Simulation summary

## orthorhombic AlGaN₂ (010) [wurtzite (10-10)]/tetragonal MnF₂ (100) interface
r2SCAN+rVV10 with HSE06 band edges results
valence band offset of AlGaN₂ with respect to MnF₂: -0.437 eV
conduction band offset of AlGaN₂ with respect to MnF₂: -0.866 eV

## Sb contact on InAs (100)
r2SCAN with HSE06 band edges results
remark: this method failed a lab check: a barrier's change between two contacts on one III–V crystal; this method failed a lab check: a barrier's change between two nitrides or other such compounds on Si or Ge
n-type barrier height: -0.514 eV
p-type barrier height: 0.764 eV

## cubic SrF₂ (111)/tetragonal YVO₄ (100) junction
r2SCAN+rVV10 results
interfacial work of separation: 0.919 J/m2
shortest interfacial contact distance: 2.19 Å
interfacial dipole energy: -0.436 eV

## rhombohedral PtCoO₂ (0001)/cubic Nb₃Ge (110) junction, fit 2
r2SCAN+rVV10 results
interfacial work of separation: 7.11 J/m2
shortest interfacial contact distance: 2.53 Å
CPD: 1.56 eV

## hexagonal AlN (11-20) with an orthorhombic MoP₂ (010) overlayer, fit 2
r2SCAN+rVV10 with HSE06 band edges results
remark: this method failed a lab check: a barrier's change between two metals on one substrate
n-type barrier height: 2.53 eV
p-type barrier height: 3.12 eV

## RhPtBe₄ in #22
r2SCAN results
ΔEf: -0.61 eV/atom

## trigonal SiTe₂ (10-10)/cubic GaP (111)A junction, fit 3
r2SCAN+rVV10 results
shortest interfacial contact distance: 2.25 Å
interfacial dipole energy: 0.351 eV

## Ta₃Re₃Co₂B in #189, (10-10) facet
r2SCAN results
surface energy σ: 3.02 J/m2

## tetragonal LaOCl (001)/tetragonal Cu₂ZnGeTe₄ (001) interface
r2SCAN+rVV10 with HSE06 band edges results
valence band offset of LaOCl with respect to Cu₂ZnGeTe₄: -2.54 eV
conduction band offset of LaOCl with respect to Cu₂ZnGeTe₄: 2.68 eV

## cubic AgCl (110)/tetragonal SrAu₂O₄ (110) interface
r2SCAN+rVV10 with HSE06 band edges results
valence band offset of AgCl with respect to SrAu₂O₄: 0.526 eV
conduction band offset of AgCl with respect to SrAu₂O₄: -0.244 eV

## Fm-3m CdF2(110) on R-3 Y6WO12(10-11), fit 2
r2SCAN+rVV10 results
interfacial work of separation: 1.95 J/m2
shortest interfacial contact distance: 2.15 Å
interfacial dipole energy: 0.644 eV

## FeTi on amorphous Al2O3
r2SCAN results
remark: a learned potential made the glass; this method failed a lab check: effective work function on HfO₂
metal gate effective work function: 3.54 eV

## YHfZr₇Al₃ in #11
r2SCAN results
shear modulus μ: 47 GPa
elastic modulus: 120 GPa

## Hf₅AlSn₃ in #193
r2SCAN results
shear modulus μ: 74.9 GPa
elastic modulus: 186 GPa

## cubic SrF₂ (111)/hexagonal GaS (0001) junction
r2SCAN+rVV10 results
interfacial work of separation: 0.219 J/m2
shortest interfacial contact distance: 3.03 Å
interfacial dipole energy: -0.0455 eV

## rhombohedral HgIn (01-12)/cubic K₂Te (111) junction
r2SCAN+rVV10 results
remark: this method failed a lab check: work of separation
interfacial work of separation: 0.405 J/m2

## Hg0.6875Cd0.3125Te/MgSe0.75Te0.25 on Zn0.5625Cd0.4375Te(001)
HSE06 + spin-orbit coupling results
remark: a layer has next to no gap
conduction band offset of MgSe₀.₇₅Te₀.₂₅ with respect to Hg₀.₆₈₇₅Cd₀.₃₁₂₅Te: 1.39 eV
valence band offset of Hg₀.₆₈₇₅Cd₀.₃₁₂₅Te with respect to MgSe₀.₇₅Te₀.₂₅: 1.33 eV
computed energy gap of Hg₀.₆₈₇₅Cd₀.₃₁₂₅Te: 0.0457 eV
computed energy gap of MgSe₀.₇₅Te₀.₂₅: 2.76 eV

## tetragonal CuAlS₂ (110)/tetragonal ZrO₂ (100) junction
r2SCAN+rVV10 results
interfacial work of separation: 1.67 J/m2
shortest interfacial contact distance: 1.82 Å
interfacial dipole energy: 2.94 eV

## W₂Mo₂Re in #139
PBEsol results
ΔEf: 0.05 eV/atom

## P-3m1 PdTe2(0001) on F-43m ScPdSb(110)
r2SCAN+rVV10 with HSE06 band edges results
remark: this method failed a lab check: a barrier's change between two metals on one substrate
n-type barrier height: 0.515 eV
p-type barrier height: -0.115 eV

## rhombohedral KLuS₂ (10-14)/orthorhombic Cu₂ZnSiS₄ (010) junction
r2SCAN+rVV10 results
interfacial work of separation: 0.449 J/m2
shortest interfacial contact distance: 2.19 Å
interfacial dipole energy: -0.494 eV

## orthorhombic LaLuO₃ (100) with a cubic Ag (110) overlayer
r2SCAN+rVV10 with HSE06 band edges results
remark: this method failed a lab check: a barrier's change between two metals on one substrate
n-type barrier height: 3.43 eV
p-type barrier height: 3.12 eV

## cubic Li₂Se (110)/cubic ZnTe (110) junction
r2SCAN+rVV10 results
interfacial work of separation: 0.842 J/m2
shortest interfacial contact distance: 2.52 Å
interfacial dipole energy: -1.06 eV

## Zr3BeB5 in Cmcm
r2SCAN results
computed bandgap: 0.00 eV